Within r²SCAN+rVV10, the midway stacking between AbBcBbA BcCaCcB and AbBcBbA CaAbAaC of a parallel WGe$_{2}$N$_{4}$ bilayer (registry given bottom first, anions in caps) (remark: not checked against measurements) is found to have an E$_{rel}$ vs. AbBcBbA BcCaCcB stacking of 18.04 meV per unit cell and a vdW gap d$_{vdW}$ (atomic plane to atomic plane) of 2.939 Å. a bilayer of WSiGeN4 (N-Ge-N-W-N-Si-N from the bottom) on WSiGeN4 (N-Si-N-W-N-Ge-N from the bottom) in AbBcBbA AbBcBbA stacking (registry given bottom first, anions in caps) was studied in rev-vdW-DF2 (remark: not checked against measurements), where its E$_{rel}$ vs. AbBcBbA BcCaCcB stacking equals 58.10 meV per unit cell and its vdW gap d$_{vdW}$ (atomic plane to atomic plane) equals 3.429 Å.